With r2SCAN+rVV10 on rescaled rev-vdW-DF2 geometries, we obtain for subsurface F interstitial at the Si-terminated C54 TiSi₂(111) surface (axes a < b < c, the most weakly bound atom of an adsorbed layer of 4.4 F atoms/nm² (3 per cell), with the others left on the surface, most stable site up to 2.15 Å deep) (remark: the same calculation in rev-vdW-DF2 missed its lab check on pure metals; the clean surface is partly reconstructed; reference state: metastable, as a structure with another adatom moved lies lower) an energy relative to F on the surface of 2.86 eV. With RPBE on rescaled rev-vdW-DF2 geometries, we obtain for subsurface F_i in Al(111) (2.0 F atoms/nm², most stable site 2.15 to 4.3 Å deep) (remark: the same calculation in rev-vdW-DF2 missed its lab check on pure metals; reference state: has an imaginary mode, so a lower structure may lie near) an energy relative to F on the surface of 1.94 eV. Calculations on subsurface interstitial F under the Mo(110) surface (the most weakly bound atom of an adsorbed layer of 5.3 F atoms/nm² (3 per cell), with the others left on the surface, most stable site 2.15 to 4.3 Å deep) with rev-vdW-DF2 (remark: this method missed its lab check on pure metals) yield an energy relative to F on the surface of 5.14 eV. With BEEF-vdW on rescaled rev-vdW-DF2 geometries, we obtain for an interstitial F atom in the subsurface layers of the Al/Ni-terminated NiAl(110) slab (1.4 F atoms/nm², most stable site 2.15 to 4.3 Å deep) (remark: the same calculation in rev-vdW-DF2 missed its lab check on pure metals; reference state: has an imaginary mode, so a lower structure may lie near) an energy relative to F on the surface of 3.64 eV. With RPBE on rescaled rev-vdW-DF2 geometries, we obtain for subsurface F_i in Cu(111) (the most weakly bound atom of an adsorbed layer of 9.9 F atoms/nm² (5 per cell), with the others left on the surface, most stable site 2.15 to 4.3 Å deep) (remark: the same calculation in rev-vdW-DF2 missed its lab check on pure metals; a host atom moved far off its site; metastable, as a structure with a displaced host atom lies lower) an energy relative to F on the surface of 2.07 eV. With rev-vdW-DF2, we obtain for subsurface interstitial F under the Ir(111) surface (the most weakly bound atom of an adsorbed layer of 10.3 F atoms/nm² (6 per cell), with the others left on the surface, most stable site 2.15 to 4.3 Å deep) (remark: this method missed its lab check on pure metals) an energy relative to F on the surface of 6.18 eV. Calculations on an interstitial F atom in the subsurface layers of the Ni/Si-terminated NiSi(111) slab (axes b < a < c, the most weakly bound atom of an adsorbed layer of 10.4 F atoms/nm² (8 per cell), with the others left on the surface, most stable site up to 2.15 Å deep) with RPBE on rescaled rev-vdW-DF2 geometries (remark: the same calculation in rev-vdW-DF2 missed its lab check on pure metals; metastable, as a structure with another adatom moved lies lower; reference state: metastable, as a structure with a displaced host atom lies lower) yield an energy relative to F on the surface of 3.20 eV. With RPBE on rescaled rev-vdW-DF2 geometries, we obtain for subsurface interstitial F under the Si-terminated CoSi2(111) surface (the most weakly bound atom of an adsorbed layer of 4.0 F atoms/nm² (2 per cell), with the others left on the surface, most stable site up to 2.58 Å deep) (remark: the same calculation in rev-vdW-DF2 missed its lab check on pure metals; the thin clean slab is slightly more stable with its upper planes slid; metastable, as a structure with a displaced host atom lies lower) an energy relative to F on the surface of 3.73 eV.